| crystal | symmetry | system | method | result |
|---|---|---|---|---|
| MgHg₂Te₃ | Imm2, No. 44 | - | DFT (r2SCAN) | lowest optical phonon at the zone centre (negative if imaginary) 22.18 cm⁻¹ |
| KIrSe₂ | R3̄m, No. 166 | - | optB88-vdW | lowest optical phonon at the zone centre (negative if imaginary) 108.4 cm⁻¹ |
| Li2CdGeTe4 | I-42m | - | PET-OMat-S (machine-learned potential) | lowest optical phonon at the zone centre (negative if imaginary) 39.56 cm⁻¹ |
| Al₂LiAgO₄ | P6̄m2, No. 187 | - | SevenNet-l3i5 (machine-learned potential) | lowest optical phonon at the zone centre (negative if imaginary) -188.5 cm⁻¹ |
| LaPt2Zn3 | P6/mmm | - | PET-OMat-S (machine-learned potential) | lowest optical phonon at the zone centre (negative if imaginary) 78.86 cm⁻¹ |
| Mo₃Cr₅ | P4/mmm, No. 123 | - | MACE-MPA-0 (machine-learned potential) | lowest optical phonon at the zone centre (negative if imaginary) 77.62 cm⁻¹ |
| Al₃NbO₇ | Pnma, No. 62 | - | DFT (PBEsol) | lowest optical phonon at the zone centre (negative if imaginary) -49.39 cm⁻¹; mean electronic relative permittivity 3.772; long-wavelength refractive index (mean over directions) 1.942 |
| Ag₂ZnSnSe₃Te | Cm, No. 8 | - | N12 | lowest optical phonon at the zone centre (negative if imaginary) 39.67 cm⁻¹ |
| C₁₇H₁₀FN₃O₂ | P1̄, No. 2 | under 1.5 GPa | HSE06+D3(BJ) | lowest optical phonon at the zone centre (negative if imaginary) 37.30 cm⁻¹ |
| arsenic(III) chloride | R3̄, No. 148 | under 2 GPa | PET-MAD-S 1.6+D3(BJ) (machine-learned potential) | lowest optical phonon at the zone centre (negative if imaginary) 53.46 cm⁻¹ |
| WPd4Ag | Pmmm | - | EAM (force field) | lowest optical phonon at the zone centre (negative if imaginary) 23.77 cm⁻¹ |
| SrPd3Li2 | P6/mmm | - | DFT (PBEsol) | lowest optical phonon at the zone centre (negative if imaginary) 57.43 cm⁻¹; reflectance at 589 nm 54.27 %; refractive index at 589 nm 2.444; extinction coefficient at 589 nm 3.084; refractive index at 193 nm 0.711; extinction coefficient at 193 nm 1.480 |